## NbAs in I41md, (105) surface
r²SCAN results
γ$_{surf}$: 1.99 J/m²

## CuGaSe2 in P-4m2
HSE results
net magnetization: 0.00 Bohr magnetons per atom

## Sn$_{12}$Pd$_{4}$La in Im-3
Eliashberg theory (on r²SCAN's linear response, with PBEsol's spin-orbit correction) results
Sommerfeld constant from r2SCAN with any spin-orbit coupling correction included: 30.16 mJ/(mol K²)
anisotropic Migdal–Eliashberg critical temperature T$_{c}$ (r²SCAN, SOC-corrected where applicable): 2.2 K
electron-phonon coupling strength: 0.71
isotropic Migdal–Eliashberg critical temperature: 2.2 K
superconducting gap variation across the Fermi surface (r2SCAN, SOC-corrected where applicable): 10 %
intrinsic London penetration depth from r²SCAN, with any correction for spin-orbit coupling: 85 nm

## ordered Mg$_{0.5}$Hg$_{0.5}$SnP$_{2}$ in I-4
HSE06+D3 results
formation energy from the elements: -0.20 eV per atom